First-principles data

binary-encounter-Bethe (BEB) theory on G0W0 levels//ωB97X-D3(BJ) run on gaseous Mg(NEtMe)2, name: bis(ethylmethylamido)magnesium (remark: not checked against measurements) finished: total ionisation cross section σ_ion for 8 eV electrons = 0.214 Å², total ionisation cross section σ_ion for 10 eV electrons = 1.15 Å², total ionisation cross section σ_ion for 12 eV electrons = 2.27 Å², total ionisation cross section σ_ion for 15 eV electrons = 4.96 Å², total ionisation cross section σ_ion for 20 eV electrons = 10.8 Å², total ionisation cross section σ_ion for 30 eV electrons = 19.1 Å²
binary-encounter-Bethe (BEB) theory on G0W0 levels//ωB97X-D3(BJ) run on gaseous CuCp(PH3), name: (cyclopentadienyl)(phosphine)copper (remark: not checked against measurements) finished: total ionisation cross section σ_ion for 8 eV electrons = 0.196 Å², total ionisation cross section σ_ion for 10 eV electrons = 0.926 Å², total ionisation cross section σ_ion for 12 eV electrons = 1.87 Å², total ionisation cross section σ_ion for 15 eV electrons = 3.98 Å², total ionisation cross section σ_ion for 20 eV electrons = 8.11 Å², total ionisation cross section σ_ion for 30 eV electrons = 14.2 Å²
binary-encounter-Bethe (BEB) theory on Hartree-Fock orbitals with an ωB97M-V threshold run on gaseous Rh(hfac)(cod), name: (1,5-cyclooctadiene)(hexafluoroacetylacetonato)rhodium (remark: not checked against measurements) finished: total ionisation cross section σ_ion for 8 eV electrons = 0.0320 Å², total ionisation cross section σ_ion for 10 eV electrons = 0.349 Å²
binary-encounter-Bethe (BEB) theory on G0W0 levels//ωB97X-D3(BJ) run on gaseous Nb(NEt2), name: (diethylamido)niobium (remark: not checked against measurements) finished: total ionisation cross section σ_ion for 8 eV electrons = 1.25 Å², total ionisation cross section σ_ion for 10 eV electrons = 2.93 Å², total ionisation cross section σ_ion for 12 eV electrons = 4.48 Å², total ionisation cross section σ_ion for 15 eV electrons = 7.19 Å², total ionisation cross section σ_ion for 20 eV electrons = 11.8 Å², total ionisation cross section σ_ion for 30 eV electrons = 17.9 Å²